Formula & Case & Theory & Remark & Result \\
\hline
O vacancy plus added NH near the interface between amorphous Al$_2$O$_3$ and the amorphous InGaZnO$_4$ beneath it & 1.5 Å deep in a-InGaZnO$_4$, measured from interface 1 & HISS & one site in one model; a metastable level in HSE06; the passivant doesn't stay bonded at the defect; includes a wider rearrangement of the stack; the same calculation in HSE06 missed its lab check & transition level above valence band of amorphous InGaZnO4 (+4/+3) 1.83 eV \\
V_O + H near the interface of a-SiO$_2$ on a-InGaZnO$_4$ (model 2) & 0.5 Å deep in a-InGaZnO$_4$, measured from interface 1 & r2SCAN meta-GGA & one site in one model; one charge is only metastable; the passivant doesn't stay bonded at the defect; includes a wider rearrangement of the stack; the same calculation in HSE06 missed its lab check & transition level above valence band of amorphous InGaZnO4 (+3/+1) 1.52 eV \\